DFT results

When In3Se (R-3m) is calculated with r2SCAN+rVV10, the net magnetic moment μ is 0.00 Bohr magnetons per atom.
We ran DFT-HSE06 on monoclinic YScO2(O2) (C2/m, monoclinic) and found that its net magnetic moment μ is 0.00 Bohr magnetons per atom.
When Ca3Al2O6 (I4/mmm) is calculated with DFT-HSE06, the net magnetic moment μ is 0.00 Bohr magnetons per atom.
When tetragonal CsBa2Bi2O7 (I4mm, tetragonal) is calculated with DFT-r2SCAN, the net magnetic moment μ is 0.00 Bohr magnetons per atom.
We ran DFT-r2SCAN on monoclinic GaV3O9 (C2/c, monoclinic) and found that its net magnetic moment μ is 0.00 Bohr magnetons per atom.
When Chevrel-phase YMo6S8 (R-3, rhombohedral) is calculated with DFT-r2SCAN, the net magnetic moment μ is 0.00 Bohr magnetons per atom.
When Pr2Sn2O7 (Fd-3m) is calculated with DFT-r2SCAN (remark: 4f moments left out), the net magnetic moment μ is 0.00 Bohr magnetons per atom.
When rhombohedral Hf3Co8Zn (R3m, rhombohedral) is calculated with DFT-r2SCAN, the net magnetic moment μ is 0.79 Bohr magnetons per atom.
We ran r2SCAN+rVV10 on trigonal Hg3SiS2F6 (P-3m1, trigonal) and found that its net magnetic moment μ is 0.00 Bohr magnetons per atom.
We ran DFT-r2SCAN on LaRh5Si2 (Immm) and found that its net magnetic moment μ is 0.00 Bohr magnetons per atom.
We ran DFT-r2SCAN on ZrCu (Cm) (remark: the magnetic order is undecided) and found that its net magnetic moment μ is 0.05 Bohr magnetons per atom.
When Bi2Sb2S3 (R-3m) is calculated with HSE06+D3, the net magnetic moment μ is 0.00 Bohr magnetons per atom.
When Fe9Ti7O24 (P1) is calculated with r2SCAN+U (remark: the magnetic order is undecided), the net magnetic moment μ is 0.70 Bohr magnetons per atom.
When rhombohedral Ag3NSeO3 (R3c, rhombohedral) is calculated with r2SCAN+rVV10, the net magnetic moment μ is 0.00 Bohr magnetons per atom.
When Y3TeSe3 (I4132) is calculated with DFT-r2SCAN, the net magnetic moment μ is 0.00 Bohr magnetons per atom.
We ran DFT-r2SCAN on AgAl5S8 (P-4) and found that its net magnetic moment μ is 0.00 Bohr magnetons per atom.
We ran r2SCAN+rVV10 on orthorhombic Sr3In2Ge (Cmcm, orthorhombic) and found that its net magnetic moment μ is 0.00 Bohr magnetons per atom.
When Ge2Te3 (P-31m) is calculated with r2SCAN+rVV10, the net magnetic moment μ is 0.00 Bohr magnetons per atom.
We ran DFT-r2SCAN on cubic Sr3Ni4In4 (I-43m, cubic) and found that its net magnetic moment μ is 0.00 Bohr magnetons per atom.
We ran DFT-r2SCAN on hexagonal Mg7Ga4 (P-6m2, hexagonal) and found that its net magnetic moment μ is 0.00 Bohr magnetons per atom.
We ran DFT-r2SCAN on LaPd8Cu4 (I4/mmm) and found that its net magnetic moment μ is 0.00 Bohr magnetons per atom.
When cubic ordered InAs0.75P0.25 (P-43m, cubic) is calculated with r2SCAN+rVV10, the net magnetic moment μ is 0.00 Bohr magnetons per atom.
When tetragonal ScNb2O6 (P4_2/mnm, tetragonal) is calculated with r2SCAN+rVV10, the net magnetic moment μ is 0.00 Bohr magnetons per atom.
We ran DFT-r2SCAN on orthorhombic Mn5Co6Ga (Cmmm, orthorhombic) and found that its net magnetic moment μ is 1.67 Bohr magnetons per atom.
We ran DFT-r2SCAN on Sc3Rh4Hg (R-3m) and found that its net magnetic moment μ is 0.00 Bohr magnetons per atom.
When Ga2S3 (R-3c) is calculated with DFT-r2SCAN, the net magnetic moment μ is 0.00 Bohr magnetons per atom.
When orthorhombic Tm6RuZn5 (Cmmm, orthorhombic) is calculated with DFT-r2SCAN (remark: 4f moments left out), the net magnetic moment μ is 0.00 Bohr magnetons per atom.
When monoclinic ordered Sr0.25Ca0.75SnO3 (Pm, monoclinic) is calculated with DFT-HSE06, the net magnetic moment μ is 0.00 Bohr magnetons per atom.
We ran DFT-r2SCAN on hexagonal MoOs3 (P6_3/mmc, hexagonal) and found that its net magnetic moment μ is 0.00 Bohr magnetons per atom.
We ran DFT-r2SCAN on orthorhombic Gd2Co2Zn (Immm, orthorhombic) and found that its net magnetic moment μ is 2.73 Bohr magnetons per atom.
We ran r2SCAN+rVV10 on Ba2TeO5 (C2/c) and found that its net magnetic moment μ is 0.00 Bohr magnetons per atom.
We ran DFT-r2SCAN on trigonal Ra2BaO3 (P-3m1, trigonal) and found that its net magnetic moment μ is 0.00 Bohr magnetons per atom.